First-principles data

Compound, Case, Theory, Remark, Result
amorphous phase of In-Ga-Zn-O with 4:1:1 cation stoichiometry, "O atom (neighbours Zn at 1.95 Å (which has 4 O), Zn at 1.99 Å (4 O), In at 2.07 Å (5 O), In at 2.20 Å (6 O)), defect-free, quenched sample 6", r²SCAN, not checked against measurements; a learned potential made the glass, initial-state contribution to the O 1s binding energy shift from the average over O atoms in the defect-free film 0.19 eV
a-InZnO (In:Zn = 1:1), "O atom (bonded to 2 In and 2 Zn; 3.80 Å from the defect) at interstitial H (charge -1; as a hydroxyl; nearest metals Zn at 2.3 Å, In at 2.5 Å, Zn at 2.5 Å, Zn at 2.7 Å and In at 3.0 Å)", r²SCAN, "not checked against measurements; a learned potential made the glass; it may ionize in a larger cell; metals trap two of the electrons, and in HSE06 such forms are almost never as stable as charge +1; includes a lasting rearrangement of the glass; without the cell's charged background, about 0.2 eV higher per unit of positive charge; with the core hole its sign may differ", initial-state contribution to the O 1s binding energy shift from the average over O atoms in the defect-free film -0.17 eV; initial-state chemical shift of the O 1s XPS binding energy from the same atom's defect-free value 0.05 eV
amorphous phase of In-Ga-Zn-O with 1:2:1 cation stoichiometry, "O atom (bonded to 3 Ga; 3.22 Å from the defect) at interstitial H (charge -1; as H on metal; nearest metals Ga at 1.6 Å, Ga at 2.7 Å, Ga at 2.9 Å, Zn at 3.2 Å and Zn at 3.4 Å)", r²SCAN, "not checked against measurements; a learned potential made the glass; usually not the lowest form at this charge; without the cell's charged background, about 0.2 eV higher per unit of positive charge; with the core hole its sign may differ", initial-state contribution to the O 1s binding energy shift from the average over O atoms in the defect-free film -0.07 eV; initial-state chemical shift of the O 1s XPS binding energy from the same atom's defect-free value -0.02 eV
a-InGaZnO₄ model prepared by cooling at 3 K/ps, "O atom (bonded to 2 In and 1 Ga; 3.02 Å from the defect) at an O vacancy (charge 0; the missing O was bonded to 2 In and 2 Zn; nearest metals In at 1.9 Å, In at 1.9 Å, Zn at 2.2 Å, Zn at 2.3 Å and Ga at 3.4 Å)", r²SCAN, not checked against measurements; a learned potential made the glass; with the core hole its sign may differ, initial-state contribution to the O 1s binding energy shift from the average over O atoms in the defect-free film 0.10 eV; initial-state chemical shift of the O 1s XPS binding energy from the same atom's defect-free value 0.04 eV
a-InGaO (In:Ga = 2:1), "O atom (bonded to 2 In and 2 Ga; 3.05 Å from the defect) at interstitial H (charge -1; as H on metal; nearest metals Ga at 1.8 Å, In at 1.9 Å, Ga at 2.5 Å, Ga at 2.9 Å and Ga at 3.1 Å)", r²SCAN, "not checked against measurements; a learned potential made the glass; usually not the lowest form at this charge; without the cell's charged background, about 0.2 eV higher per unit of positive charge; with the core hole its sign may differ", initial-state contribution to the O 1s binding energy shift from the average over O atoms in the defect-free film 0.23 eV; initial-state chemical shift of the O 1s XPS binding energy from the same atom's defect-free value -0.09 eV
amorphous Ga-Zn oxide (Ga:Zn = 5:1), "O atom (bonded to 3 Ga and 1 Zn; 3.61 Å from the defect) at interstitial H (charge -1; as H on metal; nearest metals Ga at 1.6 Å, Ga at 1.7 Å, Ga at 2.8 Å, Ga at 3.0 Å and Ga at 3.1 Å)", r²SCAN, "not checked against measurements; a learned potential made the glass; usually not the lowest form at this charge; without the cell's charged background, about 0.2 eV higher per unit of positive charge; with the core hole its sign may differ", initial-state contribution to the O 1s binding energy shift from the average over O atoms in the defect-free film 0.18 eV; initial-state chemical shift of the O 1s XPS binding energy from the same atom's defect-free value -0.27 eV
amorphous phase of In-Ga-Zn-O with 1:3:6 cation stoichiometry, "O atom (bonded to 2 Ga and 1 Zn; 3.56 Å from the defect) at an O vacancy (charge 0; the missing O was bonded to 1 In, 1 Ga and 2 Zn; nearest metals In at 1.6 Å, Ga at 1.9 Å, Zn at 2.1 Å, Zn at 2.1 Å and Zn at 3.5 Å)", r²SCAN, not checked against measurements; a learned potential made the glass; with the core hole its sign may differ, initial-state contribution to the O 1s binding energy shift from the average over O atoms in the defect-free film 0.20 eV; initial-state chemical shift of the O 1s XPS binding energy from the same atom's defect-free value -0.22 eV
a-InZnO (In:Zn = 1:3), "O atom (bonded to 3 In and 1 Zn; 2.89 Å from the defect) at an O vacancy (charge +2; the missing O was bonded to 2 In and 2 Zn; nearest metals Zn at 2.3 Å, Zn at 2.4 Å, In at 2.5 Å, In at 2.6 Å and Zn at 2.9 Å)", r²SCAN, "not checked against measurements; a learned potential made the glass; without the cell's charged background, about 0.2 eV higher per unit of positive charge; with the core hole its sign may differ", initial-state contribution to the O 1s binding energy shift from the average over O atoms in the defect-free film 0.12 eV; initial-state chemical shift of the O 1s XPS binding energy from the same atom's defect-free value 0.06 eV